With vdW-DF2, we obtain for MgCp2 adsorbed on bare cubic TaN(100), distorted (coverage 0.65 per nm², intact) (remark: the same calculation in r2SCAN+rVV10 missed its lab check; partly dissociated, with a bond stretched by over 18%; the thin slab distorts; the surface is metastable, as it has a lower form) an adsorption energy (negative if bound) of -1.17 eV.

Calculations on Zr(NMe2)4 adsorbed on dried amorphous SiO2, with strained, exposed Si and 1.4 free OH per nm² (coverage 0.69 per nm², intact) with r2SCAN+rVV10 (remark: one small patch, and a learned potential made the glass; the surface is metastable, as it has a lower form) yield a substrate deformation energy E$_{def}$,sub of 3.52 eV, a molecular deformation energy on adsorption of 2.10 eV, an interaction energy of the deformed adsorbate and surface of -9.54 eV and a non-local van der Waals contribution to the adsorption energy of -0.75 eV.

With optB88-vdW//rev-vdW-DF2, we obtain for the reaction Ir(EtCp)* → Ir(cyclo[C(CHCH3)CHCHCHCH])* + H* on Ir(211) (remark: this method puts whole depositions too far uphill) a reaction energy for separately adsorbed reactants and products of -0.77 eV.

With r2SCAN+rVV10 on rescaled rev-vdW-DF2 geometries, we obtain for the NiSi(111) slab with one O atom substituted at the Ni site 4.0 Å below its Ni/Si-terminated surface (axes b < a < c, O relaxes off the site) (remark: the same calculation in rev-vdW-DF2 missed its lab check on pure metals; a whole plane shifted sideways, so it may depend on the slab's size) a substitution energy with O referenced to gas-phase H$_{2}$O minus H$_{2}$ and Ni to ferromagnetic bulk Ni of 2.13 eV.